Calculated properties

| Formula | Space group | System | Method | Result |
|---|---|---|---|---|
| laurionite-type Pb(OH)I | - | vacant Pb site | r2SCAN with HSE06 band edges | transition level above valence band (-1/-2) 0.83 eV; transition level below conduction band (-1/-2) 2.85 eV |
| Sr2CaO3 | P-3m1, No. 164 | vacant Sr site | r2SCAN with HSE06 band edges | emission width at 300 K (electron capture at charge -1) 0.59 eV |
| (01-12)-oriented LaMg2Ni9 surface | R-3m, No. 166 | 3 Ni termination above Mg | r²SCAN | moment within spheres of topmost atoms (Ni) 0.50 μB |
| baddeleyite (ZrO2) | - | Si incorporated on the Zr sublattice adjacent to Nb incorporated on the Zr sublattice | HSE06 | binding energy (positive if they attract) (Fermi level at the host's own trapped hole's level) 0.15 eV; binding energy (positive if they attract) (Fermi level at mid-gap) 0.31 eV; binding energy (positive if they attract) (between neutral defects) 0.04 eV |